CCSD(T)//ωB97X-D3(BJ) predicts that the gas-phase ion-pair formation e⁻ + TeCl(NEtMe) → Te(NEtMe)⁺ + Cl⁻ + e⁻ (remark: not checked against measurements; a ground state's spin is unsure) has a thermochemical reaction threshold ΔE(0 K) of 6.47 eV.
PBEsol on HSE06 geometries predicts that interstitial Ta in diamond cubic Si in Fd-3m (charge 0, spin 1/2, about C3v symmetry, nucleus: Si with 4 Si at 2.32 to 2.35 Å, 4.84 Å from the atom with the most spin) (remark: sensitive to the k-mesh; the isotropic part lacks core polarization) has an isotropic ²⁹Si hyperfine parameter A_iso of -38.9 MHz and an anisotropic ²⁹Si hyperfine constant b (A∥ = a + 2b) of -3.87 MHz.